DFT (r2SCAN) gives a neutral Cu vacancy in V3PdCu (I4mm) (25-atom cell, from the pure elements) an E_form of 1.24 eV.

PET-OMAD-S (machine-learned potential) predicts that neutral Va_Ti (site 2 of 2) in monoclinic niobium titanium molybdenum sulfide (NbTi₂Mo₂S₁₀) (Cm, No. 8) (vs. pure elements, 30 atoms/cell) (remark: doubtful: it includes the strain energy of another functional's geometry) has an E_form of 5.75 eV.

DFT-LDA predicts that neutral Va_Ni in tetragonal NiAl₅ intermetallic (I4/mcm, No. 140) (in the nickel-rich limit, using a cell of 48 atoms) (remark: doubtful: it includes the strain energy of another functional's geometry) has an E_form of 2.79 eV.

r²SCAN-L gives neutral Sc_Pd (next to 4 Ga, 3 Mg and 1 Sc) in rhombohedral MgScPd₄Ga₂ intermetallic (R3̄m, No. 166) (vs. pure elements, 32 atoms/cell) (remark: doubtful: it includes the strain energy of another functional's geometry) an E_form of 1.04 eV.

DFT (r2SCAN) predicts that neutral Va_In (site 1 of 5) in monoclinic Al1 As1 In5 P5 (Pm, No. 6) (vs. pure elements, 24 atoms/cell) has an E_form of 3.79 eV.

r²SCAN-L predicts that neutral Ga_Mg (site 4 of 5) in tetragonal Mg₁₄GaSn intermetallic (P4/mmm, No. 123) (vs. pure elements, 32 atoms/cell) has an E_form of -0.12 eV.

DFT-LDA gives a neutral Pb-on-Se antisite in Pb2SeTe (P4/nmm) (32-atom cell, from the pure elements) (remark: doubtful) an E_form of 2.26 eV.

TM predicts that neutral Va_Se in cubic Cu1 Se4 Ta4 Te4 (F4̄3m, No. 216) (vs. pure elements, 52 atoms/cell) (remark: doubtful: it includes the strain energy of another functional's geometry) has an E_form of 3.98 eV.

r²SCAN+SOC predicts that neutral Cᵢ in rhombohedral TiNb₂Ru₄Al intermetallic (R3̄m, No. 166) (vs. pure elements, 32 atoms/cell) has an E_form of 0.53 eV.

DFT (PBEsol) predicts that neutral Va_N (site 2 of 3) in hexagonal hafnium molybdenum nitride (Hf₂MoN₃) (P6̄m2, No. 187) (vs. pure elements, 48 atoms/cell) has an E_form of 1.08 eV.

r²SCAN+D3(BJ) predicts that neutral Va_Ga (site 4 of 4) in orthorhombic Ga4 S1 Se3 (Pmn2₁, No. 31) (vs. pure elements, 32 atoms/cell) has an E_form of 2.92 eV.

WC predicts that neutral Oᵢ in cubic barium copper arsenide (BaCuAs) (P2₁3, No. 198) (vs. pure elements, 24 atoms/cell) (remark: doubtful: it includes the strain energy of another functional's geometry) has an E_form of -2.50 eV.

DFT (PBEsol) predicts that neutral Va_La in hexagonal lanthanum silver silicide (La₂AgSi₃) (P6̄m2, No. 187) (vs. pure elements, 24 atoms/cell) has an E_form of 4.74 eV.

hybrid DFT (HSE06) gives a neutral V-on-Mn antisite in V2MoMn (P4/mmm) (32-atom cell, from the pure elements) (remark: doubtful: it includes the strain energy of another functional's geometry) an E_form of -1.39 eV.

PET-MAD-S 1.6 (machine-learned potential) predicts that a neutral Ag vacancy (6-fold site) in Ag7In6 (R-3m) (26-atom cell, Ag-rich) has an E_form of 0.44 eV.

r²SCAN+rVV10 predicts that neutral Va_Ni in cubic Ni₄AuIn intermetallic (F4̄3m, No. 216) (vs. pure elements, 24 atoms/cell) (remark: doubtful) has an E_form of 0.50 eV.

DFT (r2SCAN) predicts that neutral Va_Sc in cubic zirconium scandium nitride (ZrSc₃N₄) (Pm3̄m, No. 221) (vs. pure elements, 32 atoms/cell) has an E_form of 5.75 eV.

r²SCAN+D3(BJ)-ATM predicts that neutral Hᵢ in trigonal Ba1 Ir1 O6 Sb1 (P312, No. 149) (vs. pure elements, 27 atoms/cell) (remark: doubtful: it includes the strain energy of another functional's geometry) has an E_form of -0.64 eV.

DFT (PBEsol) predicts that neutral Asᵢ in tetragonal As3 Cu4 Ge1 Sr2 (P4̄m2, No. 115) (vs. pure elements, 30 atoms/cell) has an E_form of 2.93 eV.

BEEF-vdW predicts that neutral Va_Si (next to 10 Mo) in monoclinic Mo10 P1 Si5 (C2, No. 5) (vs. pure elements, 32 atoms/cell) (remark: doubtful: it includes the strain energy of another functional's geometry) has an E_form of 2.72 eV.

DFT (r2SCAN) gives neutral Va_Ni (site 4 of 5) in tetragonal vanadium nickel silicide (VNi₁₄Si) (P4/mmm, No. 123) (vs. pure elements, 32 atoms/cell) (remark: doubtful) an E_form of 1.32 eV.

revTPSS predicts that neutral Va_O (next to 2 Ru) in orthorhombic ruthenium tungsten oxide (RuWO₅) (Pmma, No. 51) (vs. pure elements, 28 atoms/cell) (remark: doubtful: it includes the strain energy of another functional's geometry) has an E_form of 3.40 eV.

PET-OMAD-S (machine-learned potential) gives a neutral In vacancy (next to 4 Sb) in In3Al2AsSb4 (C2) (30-atom cell, from the pure elements) an E_form of 2.16 eV.

DFT-LDA gives a neutral Nb vacancy (10-fold site) in a sheet of Nb3Se2 (45-atom cell, Nb-rich) (remark: doubtful: it includes the strain energy of another functional's geometry) an E_form of 2.30 eV.